Formula; Space group; Case; Method; Share of the lattice thermal conductivity that is tunnelling between modes at 300 K by the Boltzmann equation in a learned potential [%]; Share of the heat-carrying phonons' scattering that is by four-phonon collisions at 300 K by the Boltzmann equation in a learned potential [%]; Free path beyond which half of the heat is carried at 300 K by the Boltzmann equation in a learned potential [nm]
BaB2Se2S2; F222; temperature: 300; Boltzmann equation in PET-MAD, on a structure that the potential relaxed and DFT didn't; 2; 9; 22.2